Calculated properties

non-crystalline Ga2O3, Ga atom (with a share of the trapped electrons; neighbours O at 1.87 and 1.94 Å; nearest metal Ga at 2.49 Å; 3.2 Å from the defect) at interstitial H (charge -1; as a hydroxyl; nearest metals Ga at 2.4 Å, Ga at 2.4 Å, Ga at 2.8 Å, Ga at 3.2 Å and Ga at 3.4 Å) by DFT-r2SCAN (remark: a learned potential made the glass; metals trap two of the electrons, and in HSE06 such forms are almost never as stable as charge +1; includes a lasting rearrangement of the glass) → gain of s electrons in the atom's sphere (relative to the same atom without the defect) 0.26
amorphous In-Ga-Zn-O (In:Ga:Zn = 2:3:1), Ga atom (with a share of the trapped electrons; neighbours O at 1.91, 1.98, 1.98 and 2.03 Å; nearest metal In at 2.83 Å; 3.22 Å from the defect) at interstitial H (charge -1; as a hydroxyl; nearest metals Ga at 2.5 Å, Ga at 2.6 Å, Ga at 2.6 Å, In at 2.9 Å and In at 2.9 Å) by DFT-r2SCAN (remark: a learned potential made the glass; it may ionize in a larger cell; metals trap two of the electrons, and in HSE06 such forms are almost never as stable as charge +1) → gain of s electrons in the atom's sphere (relative to the same atom without the defect) 0.08
underdense amorphous InGaZnO4 of density 5.53 g/cm³, Zn atom (with a share of the trapped electrons; neighbours O at 1.96 and 2.01 Å; nearest metal Ga at 2.51 Å; 1.53 Å from the defect) at an O vacancy (charge 0; the missing O was bonded to 1 In, 2 Ga and 1 Zn; nearest metals Zn at 1.5 Å, Ga at 1.7 Å, Ga at 2.3 Å, In at 2.4 Å and Ga at 3.7 Å) by DFT-r2SCAN (remark: a learned potential made the glass) → gain of s electrons in the atom's sphere (relative to the same atom without the defect) 0.13
amorphous In-Ga-Zn oxide (In:Ga:Zn = 3:1:1), Ga atom (with a share of the trapped electrons; neighbours O at 1.85, 1.86 and 1.90 Å; nearest metal Ga at 2.34 Å; 5.69 Å from the defect) at interstitial H (charge -1; as a hydroxyl; nearest metals Ga at 2.5 Å, In at 2.7 Å, In at 3.0 Å, In at 3.0 Å and In at 3.3 Å) by DFT-r2SCAN (remark: a learned potential made the glass; it may ionize in a larger cell; metals trap two of the electrons, and in HSE06 such forms are almost never as stable as charge +1; includes a lasting rearrangement of the glass) → gain of s electrons in the atom's sphere (relative to the same atom without the defect) 0.07
amorphous In-Ga-Zn-O (In:Ga:Zn = 5:1:3), Ga atom (with a share of the trapped electrons; neighbours O at 1.86, 1.91 and 1.94 Å; nearest metal Zn at 2.38 Å; 1.71 Å from the defect) at an O vacancy (charge 0; the missing O was bonded to 2 In, 1 Ga and 1 Zn; nearest metals Ga at 1.7 Å, Zn at 1.7 Å, In at 2.5 Å, In at 3.0 Å and Ga at 3.5 Å) by DFT-r2SCAN (remark: a learned potential made the glass) → gain of s electrons in the atom's sphere (relative to the same atom without the defect) 0.11
amorphous In-Ga-Zn oxide (In:Ga:Zn = 1:3:2), Ga atom (with a share of the trapped electrons; neighbours O at 1.86, 1.89 and 1.90 Å; nearest metal Ga at 2.51 Å; 1.6 Å from the defect) at an O vacancy (charge 0; the missing O was bonded to 1 In and 2 Ga; nearest metals Ga at 1.5 Å, Ga at 1.6 Å, In at 2.7 Å, Zn at 3.3 Å and In at 3.5 Å) by DFT-r2SCAN (remark: a learned potential made the glass) → gain of s electrons in the atom's sphere (relative to the same atom without the defect) 0.08
amorphous In-Ga-Zn-O (In:Ga:Zn = 2:1:1), In atom (with a share of the trapped electrons; neighbours O at 2.12, 2.20, 2.27, 2.31 and 2.48 Å; nearest metal In at 2.91 Å; 4.33 Å from the defect) at interstitial H (charge -1; as a hydroxyl; nearest metals Zn at 2.1 Å, Zn at 2.3 Å, Ga at 2.3 Å, In at 2.7 Å and In at 3.0 Å) by DFT-r2SCAN (remark: a learned potential made the glass; it may ionize in a larger cell; metals trap two of the electrons, and in HSE06 such forms are almost never as stable as charge +1) → gain of s electrons in the atom's sphere (relative to the same atom without the defect) 0.16
amorphous In-Ga-Zn-O (In:Ga:Zn = 2:2:1), In atom (with a share of the trapped electrons; neighbours O at 2.15, 2.21, 2.23, 2.24 and 2.30 Å; nearest metal In at 2.90 Å; 4.12 Å from the defect) at interstitial H (charge -1; as a hydroxyl; nearest metals In at 2.6 Å, In at 2.6 Å, In at 2.7 Å, Ga at 2.8 Å and In at 2.8 Å) by DFT-r2SCAN (remark: a learned potential made the glass; it may ionize in a larger cell; metals trap two of the electrons, and in HSE06 such forms are almost never as stable as charge +1) → gain of s electrons in the atom's sphere (relative to the same atom without the defect) 0.07
a-GaZnO (Ga:Zn = 1:1), Ga atom (with a share of the trapped electrons; neighbours O at 1.85, 1.87 and 1.93 Å; nearest metal Ga at 2.38 Å; 4.27 Å from the defect) at interstitial H (charge -1; as a hydroxyl; nearest metals Ga at 2.2 Å, Ga at 2.4 Å, Zn at 2.4 Å, Zn at 2.6 Å and Zn at 2.7 Å) by DFT-r2SCAN (remark: a learned potential made the glass; metals trap two of the electrons, and in HSE06 such forms are almost never as stable as charge +1; includes a lasting rearrangement of the glass) → gain of s electrons in the atom's sphere (relative to the same atom without the defect) 0.10
amorphous In-Ga-Zn-O (In:Ga:Zn = 2:1:2), In atom (with a share of the trapped electrons; neighbours O at 2.16, 2.26, 2.28, 2.34 and 2.65 Å; nearest metal Ga at 2.59 Å; 4.85 Å from the defect) at interstitial H (charge -1; as a hydroxyl; nearest metals Zn at 2.3 Å, Ga at 2.5 Å, Ga at 2.5 Å, Zn at 2.6 Å and Zn at 2.8 Å) by DFT-r2SCAN (remark: a learned potential made the glass; metals trap two of the electrons, and in HSE06 such forms are almost never as stable as charge +1) → gain of s electrons in the atom's sphere (relative to the same atom without the defect) 0.12
amorphous In-Ga-Zn oxide (In:Ga:Zn = 5:1:6), In atom (with a share of the trapped electrons; neighbours O at 2.13, 2.17 and 2.25 Å; nearest metal Zn at 2.64 Å; 1.4 Å from the defect) at an O vacancy (charge 0; the missing O was bonded to 2 In and 2 Zn; nearest metals In at 1.4 Å, Zn at 2.2 Å, Zn at 2.6 Å, Zn at 2.6 Å and In at 2.7 Å) by DFT-r2SCAN (remark: a learned potential made the glass) → gain of s electrons in the atom's sphere (relative to the same atom without the defect) 0.19
a-InGaO (In:Ga = 1:1), In atom (with a share of the trapped electrons; neighbours O at 2.09, 2.18, 2.24 and 2.36 Å; nearest metal In at 2.98 Å; 1.72 Å from the defect) at an O vacancy (charge 0; the missing O was bonded to 3 In; nearest metals In at 1.7 Å, In at 1.9 Å, In at 2.6 Å, Ga at 3.4 Å and Ga at 3.5 Å) by DFT-r2SCAN (remark: a learned potential made the glass) → gain of s electrons in the atom's sphere (relative to the same atom without the defect) 0.08
amorphous In-Ga-Zn-O (In:Ga:Zn = 4:1:1), Ga atom (with a share of the trapped electrons; neighbours O at 1.85, 1.87 and 1.90 Å; nearest metal In at 2.79 Å; 1.66 Å from the defect) at an O vacancy holding one H (charge -1; as H on metal; the missing O was bonded to 4 In; nearest metals Ga at 1.7 Å, In at 1.7 Å, In at 1.8 Å, In at 3.2 Å and Zn at 3.6 Å) by DFT-r2SCAN (remark: a learned potential made the glass; it may ionize in a larger cell; metals trap two of the electrons, and in HSE06 such forms are almost never as stable as charge +1) → gain of s electrons in the atom's sphere (relative to the same atom without the defect) 0.08
a-InZnO (In:Zn = 1:2), In atom (with a share of the trapped electrons; neighbours O at 2.12, 2.13, 2.25, 2.40 and 2.57 Å; nearest metal Zn at 2.68 Å; 3.93 Å from the defect) at interstitial H (charge -1; as a hydroxyl; nearest metals Zn at 2.4 Å, In at 2.4 Å, In at 2.8 Å, Zn at 3.0 Å and In at 3.0 Å) by DFT-r2SCAN (remark: a learned potential made the glass; it may ionize in a larger cell; metals trap two of the electrons, and in HSE06 such forms are almost never as stable as charge +1) → gain of s electrons in the atom's sphere (relative to the same atom without the defect) 0.09
non-crystalline In2O3, In atom (with a share of the trapped electrons; neighbours O at 2.08, 2.11, 2.19 and 2.45 Å; nearest metal In at 2.73 Å; 3.54 Å from the defect) at interstitial H (charge -1; as a hydroxyl; nearest metals In at 2.6 Å, In at 2.7 Å, In at 2.8 Å, In at 2.9 Å and In at 3.0 Å) by DFT-r2SCAN (remark: a learned potential made the glass; metals trap two of the electrons, and in HSE06 such forms are almost never as stable as charge +1; includes a lasting rearrangement of the glass) → gain of s electrons in the atom's sphere (relative to the same atom without the defect) 0.13
amorphous In-Ga-Zn oxide (In:Ga:Zn = 3:1:2), In atom (with a share of the trapped electrons; neighbours O at 2.13, 2.17 and 2.30 Å; nearest metal Ga at 2.59 Å; 5.25 Å from the defect) at an O vacancy holding one H (charge -1; as H on metal; the missing O was bonded to 2 In and 1 Ga; nearest metals In at 2.0 Å, In at 2.3 Å, Ga at 2.4 Å, Ga at 3.0 Å and Zn at 3.5 Å) by DFT-r2SCAN (remark: a learned potential made the glass; metals trap two of the electrons, and in HSE06 such forms are almost never as stable as charge +1) → gain of s electrons in the atom's sphere (relative to the same atom without the defect) 0.26
amorphous In-Ga-Zn-O (In:Ga:Zn = 1:3:6), In atom (with a share of the trapped electrons; neighbours O at 2.09, 2.20, 2.20 and 2.26 Å; nearest metal Zn at 2.61 Å; 4.48 Å from the defect) at interstitial H (charge -1; as a hydroxyl; nearest metals Zn at 2.4 Å, Zn at 2.4 Å, Zn at 2.6 Å, Ga at 2.7 Å and Ga at 2.8 Å) by DFT-r2SCAN (remark: a learned potential made the glass; metals trap two of the electrons, and in HSE06 such forms are almost never as stable as charge +1; includes a lasting rearrangement of the glass) → gain of s electrons in the atom's sphere (relative to the same atom without the defect) 0.12
amorphous In-Ga-Zn oxide (In:Ga:Zn = 1:4:1), Ga atom (with a share of the trapped electrons; neighbours O at 1.89, 1.97 and 1.99 Å; nearest metal Zn at 2.37 Å; 2.51 Å from the defect) at interstitial H (charge -1; as a hydroxyl; nearest metals Ga at 2.4 Å, Ga at 2.4 Å, Ga at 2.4 Å, Ga at 2.5 Å and Ga at 2.8 Å) by DFT-r2SCAN (remark: a learned potential made the glass; it may ionize in a larger cell; metals trap two of the electrons, and in HSE06 such forms are almost never as stable as charge +1) → gain of s electrons in the atom's sphere (relative to the same atom without the defect) 0.16
a-GaZnO (Ga:Zn = 2:1), Ga atom (with a share of the trapped electrons; neighbours O at 1.86, 1.94 and 1.95 Å; nearest metal Ga at 2.53 Å; 1.42 Å from the defect) at an O vacancy holding one H (charge -1; as H on metal; the missing O was bonded to 3 Ga; nearest metals Ga at 1.4 Å, Ga at 1.6 Å, Ga at 2.2 Å, Ga at 3.4 Å and Zn at 3.4 Å) by DFT-r2SCAN (remark: a learned potential made the glass; metals trap two of the electrons, and in HSE06 such forms are almost never as stable as charge +1) → gain of s electrons in the atom's sphere (relative to the same atom without the defect) 0.10
a-GaZnO (Ga:Zn = 5:1), Ga atom (with a share of the trapped electrons; neighbours O at 1.88, 1.93 and 1.94 Å; nearest metal Ga at 2.47 Å; 2.36 Å from the defect) at interstitial H (charge -1; as a hydroxyl; nearest metals Ga at 2.4 Å, Ga at 2.4 Å, Zn at 2.9 Å, Ga at 2.9 Å and Ga at 3.3 Å) by DFT-r2SCAN (remark: a learned potential made the glass; metals trap two of the electrons, and in HSE06 such forms are almost never as stable as charge +1) → gain of s electrons in the atom's sphere (relative to the same atom without the defect) 0.13
a-InGaO (In:Ga = 3:1), In atom (with a share of the trapped electrons; neighbours O at 2.11, 2.15 and 2.17 Å; nearest metal In at 2.71 Å; 2.01 Å from the defect) at an O vacancy holding one H (charge -1; as H on metal; the missing O was bonded to 2 In and 1 Ga; nearest metals In at 2.0 Å, In at 2.0 Å, In at 3.4 Å, In at 3.4 Å and In at 3.5 Å) by DFT-r2SCAN (remark: a learned potential made the glass; metals trap two of the electrons, and in HSE06 such forms are almost never as stable as charge +1) → gain of s electrons in the atom's sphere (relative to the same atom without the defect) 0.22
amorphous In-Ga-Zn oxide (In:Ga:Zn = 1:1:4), In atom (with a share of the trapped electrons; neighbours O at 2.13, 2.13 and 2.14 Å; nearest metal In at 2.76 Å; 3.46 Å from the defect) at interstitial H (charge -1; as a hydroxyl; nearest metals Zn at 2.4 Å, Zn at 2.4 Å, Ga at 3.1 Å, In at 3.4 Å and Ga at 3.4 Å) by DFT-r2SCAN (remark: a learned potential made the glass; metals trap two of the electrons, and in HSE06 such forms are almost never as stable as charge +1) → gain of s electrons in the atom's sphere (relative to the same atom without the defect) 0.14
amorphous In-Ga oxide (In:Ga = 1:2), In atom (with a share of the trapped electrons; neighbours O at 2.14, 2.18, 2.19, 2.22 and 2.38 Å; nearest metal Ga at 2.68 Å; 1.9 Å from the defect) at an O vacancy (charge 0; the missing O was bonded to 2 In and 2 Ga; nearest metals Ga at 1.5 Å, In at 1.9 Å, In at 2.3 Å, Ga at 2.5 Å and Ga at 3.4 Å) by DFT-r2SCAN (remark: a learned potential made the glass) → gain of s electrons in the atom's sphere (relative to the same atom without the defect) 0.08
a-InZnO (In:Zn = 1:3), Zn atom (with a share of the trapped electrons; neighbours O at 1.95, 2.04 and 2.11 Å; nearest metal Zn at 2.48 Å; 1.89 Å from the defect) at an O vacancy holding one H (charge -1; as H on metal; the missing O was bonded to 1 In and 3 Zn; nearest metals Zn at 1.9 Å, Zn at 2.0 Å, Zn at 2.1 Å, In at 2.1 Å and Zn at 3.0 Å) by DFT-r2SCAN (remark: a learned potential made the glass; it may ionize in a larger cell; metals trap two of the electrons, and in HSE06 such forms are almost never as stable as charge +1) → gain of s electrons in the atom's sphere (relative to the same atom without the defect) 0.06